Simulation summary

Formula & Space group & Functional & Result \\
\hline
Mg$_{3}$MnNi$_{3}$O$_{8}$ & R-3m & DFT-HSE06 & calculated minimum direct band gap 4.00 eV \\
CH$_{5}$S & Cc & r2SCAN+rVV10 & reflectivity for light of wavelength 450 nm 20 %; reflectivity for light of wavelength 550 nm 35 %; reflectivity for light of wavelength 633 nm 35 %; reflectivity for light of wavelength 650 nm 35 % \\
AgCoY$_{4}$ & F-43m & DFT-r2SCAN & CIE L* 80; CIELAB red-green coordinate a* 4; b* coordinate in CIELAB colour space -5; chroma in the CIE L*a*b* colour space 6 \\
MgCu2In & P63/mmc & DFT-r2SCAN & magnesium electric field gradient (V$_{zz}$) -0.69 ×10²¹ V/m²; Mg quadrupolar asymmetry parameter η$_{Q}$ 0.00; unsigned quadrupole coupling constant (QCC) of Mg 3.32 MHz; highest nuclear quadrupole resonance frequency of magnesium 0.995 MHz; copper electric field gradient (V$_{zz}$) -1.94 ×10²¹ V/m²; Cu quadrupolar asymmetry parameter η$_{Q}$ 0.00 \\
H$_{4}$LiNa$_{3}$ & Cmmm & DFT-r2SCAN & average volume of sodium atoms by Bader partitioning 9.4 Å3; average volume of lithium atoms by Bader partitioning 4.1 Å3; average volume of hydrogen atoms by Bader partitioning 16.8 Å3 \\
GeI$_{6}$Sr$_{2}$ & R-3m & r2SCAN+rVV10 & electron eff. mass (ab plane) 0.28 m0 \\
Hf2IrSi2 & P4/mbm & DFT-r2SCAN & bulk modulus 198 GPa \\
CuGaSn & R-3m & DFT-r2SCAN & reflectivity for light of wavelength 450 nm 81 %; reflectivity for light of wavelength 550 nm 82 %; reflectivity for light of wavelength 633 nm 81 %; reflectivity for light of wavelength 650 nm 80 % \\
IrLa$_{8}$Rh$_{2}$Ru & P2/m & DFT-r2SCAN & number of 5d electrons per lanthanum atom in filled states 2.0; La 5d-band center vs. E$_{F}$ (occupied states) -1.94 eV; number of 4f electrons per lanthanum atom in filled states 0.2; La 4f-band center vs. E$_{F}$ (occupied states) -2.17 eV; number of 4d electrons per ruthenium atom in filled states 7.4; Ru 4d-band center vs. E$_{F}$ (occupied states) -2.15 eV \\
Cu$_{2}$GaGeY & P4/nmm & DFT-r2SCAN & Y-4d N(E$_{F}$) per eV per Y atom 0.53; Cu-3d N(E$_{F}$) per eV per Cu atom 0.11; Ga-4s N(E$_{F}$) per eV per Ga atom 0.034; Ga-4p N(E$_{F}$) per eV per Ga atom 0.27; Ge-4s N(E$_{F}$) per eV per Ge atom 0.020; Ge-4p N(E$_{F}$) per eV per Ge atom 0.33 \\
CoFeO$_{12}$V$_{4}$ & P1 & r2SCAN+U shifted to the HSE06 gap & calculated absorption onset relative to the band gap 0.06 eV; lowest photon energy with direct absorption coefficient α$_{dir}$ ≥ 10 μm⁻¹ 3.33 eV; direct optical absorption coefficient α at λ = 589 nm 4.4 per μm; photovoltaic efficiency limit of a 0.5 μm film from direct optical transitions 20.8 % \\
Sr2Pb2SmCu3O8 & P4/mmm & r2SCAN+U & average volume of strontium atoms by Bader partitioning 16.5 Å3; average volume of lead atoms by Bader partitioning 22.4 Å3; average volume of samarium atoms by Bader partitioning 14.2 Å3; average volume of copper atoms by Bader partitioning 11.5 Å3; average volume of oxygen atoms by Bader partitioning 13.2 Å3 \\